Na2ZnB6O11 [C2/c], (100) surface, ending in half a plane of ZnO over O, from the bulk band edges; HSE06; electron affinity 1.36 eV
keatite (silicon dioxide), (001) face, terminated by a half-occupied layer of O over a half-occupied layer of O, O, 3 Si, O, 2 O, 2 O, O, 3 Si, O, 2 O, 2 O, O, 3 Si, O and 2 O, from the bulk band edges; r²SCAN; electron affinity 3.72 eV [experiment: SiO2 (phase not stated): electron affinity 0.9 eV]
hexagonal Cu1 Nd3 S7 Sn1 [P63, No. 173], (10-10) face, terminated by S over S and Nd, from the bulk band edges; HSE06 (remark: 4f levels left out); electron affinity 3.39 eV
monoclinic C13H14Cl2N2Zn [P21/m, No. 11], (100) face, terminated by Cl (out of C2Cl) over Cl, ZnH2, 2 H, C2H2, N2H2, 2 C (out of C2Cl) and 2 H, from the bulk band edges; HSE06; electron affinity 3.64 eV